* LiNb3Cl8 in Cmce, hydrogen interstitial (H_i): r2SCAN, against HSE06's band edges defect's donor level, below the conduction-band bottom 0.89 eV, defect's deepest level, from the nearer band edge 0.47 eV, defect's acceptor level, above the valence-band top 1.23 eV, formation energy of interstitial H⁺ at the valence-band top 0.48 eV
* Ag2Ga2SeS3 in C2: G0W0@r2SCAN (with r2SCAN's spin-orbit coupling added) theoretical excess of the least direct gap over the band gap by G0W0 with spin-orbit coupling 0.00 eV
* Au2TlBi2 in P4/nmm, (111) facet: r2SCAN+rVV10 (remark: perhaps lowered by a distortion) surface energy 0.47 J/m2
* HoHCl2 in P63/mmc: the study of doping limits (r2SCAN+rVV10, against HSE06's band edges) n-type doping limit below the conduction-band bottom 0.25 eV
* Ga7Te10 in R32, (12-32) facet: r2SCAN meta-GGA (remark: perhaps lowered by a distortion) surface energy 0.35 J/m2
* FeGaTeO6 in P-31c: r2SCAN meta-GGA volume 10.6 Å³/atom
* Sr3Mg2In9 in Immm, (013) facet: r2SCAN meta-GGA surface energy 0.62 J/m2
* Ca3PbTi4O12 in Pm: r2SCAN meta-GGA magnetic moment 0.00 μB/atom
* BaPdP2O7 in Pnma: r2SCAN meta-GGA bulk modulus 34 GPa
* FeNb4Se8 in P63/mmc, (0001) facet: r2SCAN+rVV10 surface energy 0.59 J/m2
* Sr3Fe3SbSi2O14 in P321: HSE06 hybrid DFT (remark: the magnetic order is undecided) magnetic moment 0.22 μB/atom
* CuSi in Immm, (001) facet: r2SCAN meta-GGA surface energy 0.81 J/m2